DFT results

LDA gives monoclinic C6H9N3S2 (P21) (under biaxial strain of -2.4% in the (001) plane) a hole mass (harmonic mean over directions) of 7.418 m_e.
HSE06+D3(BJ) predicts that orthorhombic LuOBr (lutetium oxybromide) (Pmmn) (lattice fixed to that of ScOBr) (remark: doubtful) has a hole mass (harmonic mean over directions) of 0.712 m_e.
GGA-PBEsol predicts that Al8P7As (Fmm2) has a hole mass (harmonic mean over directions) of 0.331 m_e.
r2SCAN+D3(BJ) gives trigonal Mg2In2Se3Te2 (P-3m1) (lattice fixed to that of Mg2In2S3Te2) a hole mass (harmonic mean over directions) of 0.300 m_e.
GGA-PBEsol predicts that trigonal AgNa2Cl3 (P-3m1) has a hole mass (harmonic mean over directions) of 1.669 m_e, a shear modulus (Hill average) of 12.14 GPa, a Young's modulus (Hill average) of 32.49 GPa, an elastic constant C11 of 50.66 GPa and an elastic constant C12 of 25.52 GPa.
mBJ gives orthorhombic MgZnNa4Si2Se8 (Amm2) (external pressure of 1 GPa) (remark: doubtful) a hole mass (harmonic mean over directions) of 1.231 m_e.
GGA-PBEsol gives LiAg2BiCl6 (R3) (remark: doubtful) a hole mass (harmonic mean over directions) of 1.968 m_e.
HSE06+D3 gives C4H8N2O2Se (P-1) (+3% uniaxial strain along [010]) (remark: doubtful: two programs disagree under rVV10) a hole mass (harmonic mean over directions) of 4.498 m_e.
r²SCAN predicts that monoclinic La2AlLuO6 (Pm) (remark: doubtful) has a hole mass (harmonic mean over directions) of 2.132 m_e.
LMBJ predicts that monoclinic CsRbI2O6 (Pm) has a hole mass (harmonic mean over directions) of 1.015 m_e.
r²SCAN predicts that CdIn4P4S (R3m) (+2% biaxial strain in the (0001) plane, other dimensions held) has a hole mass (harmonic mean over directions) of 0.184 m_e, an energy relative to the unstrained cell of 9.628 meV/atom and a mean in-plane stress, positive in tension of 2.960 GPa.
AK13 predicts that orthorhombic Mg3STe2 (Imm2) has a hole mass (harmonic mean over directions) of 0.879 m_e.